DFT results

PBEsol+D3(BJ) gives CaIn$_2$Se$_4$ (P$\bar{4}$2m, #111) (remark: doubtful) a hole effective mass (harmonic mean over directions) of 1.436 m_0. r2SCAN gives HNbSSe (R3m, #160) (uniaxial strain ∥ [11$\bar{2}$0]: -4.5%, transverse dimensions constant) a hole effective mass (harmonic mean over directions) of 0.707 m_0. r2SCAN+rVV10 gives Re$_3$Se$_2$Te$_4$ (P$\bar{6}$m2, #187) a density of 9.100 g/cm^3, a mean NN distance of 2.636 Å, a length of lattice vector a of 3.535 Å, a cell parameter along the c axis of 20.69 Å and a ⟨d$_{NN}$⟩ (Re site, 6-fold coordination) of 2.637 Å. HSE06 gives C$_4$Ta$_7$V (Pm, #6) a formation enthalpy of -0.73 eV atom⁻¹. AM05 gives Mo$_2$Ni$_2$W (I4mm, #107) a calculated E$_g$ of 0.00 eV. rVV10 gives C$_{14}$N$_2$H$_6$SeS (P1, #1) (remark: without LO-TO splitting) an ω$_{max}$(Γ) of 3130 cm⁻¹. rev-vdW-DF2 gives S$_2$Ta (Fmm2, #42) a D(E) averaged from about 0.2 eV below to about 0.2 eV above E$_F$ of 0.782 states/eV per atom and an average Fermi velocity of 2.605 10⁵ m/s. HSE06 gives Cl$_6$LiTiTl$_2$ (P$\bar{3}$m1, #164) (constrained to the K$_2$LiTiCl$_6$ lattice) a largest atomic spin magnetic moment of 0.860 Bohr magnetons. HSE06 predicts that ordered CaSrSi$_{0.5}$Ge$_{0.5}$ (P$\bar{4}$m2, no. 115) (at 3 GPa) has a change in cell volume of -7.335 %. rev-vdW-DF2 gives Cl$_6$Mo (P$\bar{3}$1m, #162) (at a pressure of 1 GPa) an electron band mass of 0.78 m_0. PBEsol gives NbNi$_5$Pd$_3$ (Imm2, #44) (constrained to the NbPd$_3$Au$_5$ lattice) (remark: doubtful: the average over energy may be far from the value at the Fermi level itself, and can even change the other way) a D(E) averaged from about 0.2 eV below to about 0.2 eV above E$_F$ of 1.342 states/eV per atom. EAM (force field) predicts that B11 AgTi (uniaxial [110] strain of +1.6%) has an E(ε) − E(0) of 0.592 meV/atom and a uniaxial tensile stress (negative in compression) of 0.665 GPa. HSE06 predicts that AsAu$_2$Cs$_4$P (Amm2, #38) (uniaxial [100] strain of -2.4%) has a cell volume per atom of 36.3 Å3/atom. HSE12s gives Nb2BiS6 (C2/m) a D(E) averaged from about 0.2 eV below to about 0.2 eV above E$_F$ of 0.097 states/eV per atom. LDA predicts that LaRuSbO6 (P312) (remark: doubtful: it includes the strain energy of another functional's geometry) has a formation enthalpy of -2.18 eV atom⁻¹. HSE06+D3(BJ) predicts that ClLiO$_2$ (P4$_2$/ncm, #138) has a calculated E$_g$ of 4.30 eV. r2SCAN0 predicts that RbAlS2 (P42/m) has a strong-absorption onset (α = 10 μm⁻¹) of 6.254 eV, a reflectance at 589 nm of 6.234 %, an index of refraction at 589 nm of 1.665, an optical extinction coefficient at a wavelength of 589 nm of 0.000, an index of refraction at 193 nm of 2.140 and an optical extinction coefficient at a wavelength of 193 nm of 0.205. PET-MAD-S 1.6 (machine-learned potential) gives Al$_4$As$_3$GaN$_2$ (I$\bar{4}$m2, #119) a lowest zone-centre optic mode frequency (negative when imaginary) of 73.51 cm⁻¹. r2SCAN gives CdH$_6$Sr$_2$ (P$\bar{3}$m1, #164) a lowest zone-centre optic mode frequency (negative when imaginary) of -313.2 cm⁻¹. PET-OMAD-S (machine-learned potential) predicts that Cd$_3$Mg$_2$Te$_5$ (R3m, #160) ((0001) plane strained biaxially by +1.6%) has an E(ε) − E(0) of 3.455 meV/atom and a mean in-plane stress (negative in compression) of 1.022 GPa. PBEsol gives Co$_4$Ti$_5$W (P4/mmm, #123) a compression modulus of 195 GPa. r2SCAN predicts that wurtzite CdSe (P63mc) (+4.5% shear strain between [0001] and [11-20]) has an electron band mass of 0.10 m_0. In the lab, unstrained CdSe (P63mc) shows an electron mass of 0.13 m_e (mean value). PBEsol+DMFT gives Co$_4$Hf$_5$Rh (P4/mmm, #123) a largest screened d-shell local moment in the paramagnetic phase of 0.454 Bohr magnetons, a maximum short-time (τ = 0) d-shell moment of 1.480 Bohr magnetons and an effective mass enhancement of 1.530. HSE06 predicts that Hf$_4$TaTi (Amm2, #38) has a D(E) averaged from about 0.2 eV below to about 0.2 eV above E$_F$ of 1.226 states/eV per atom.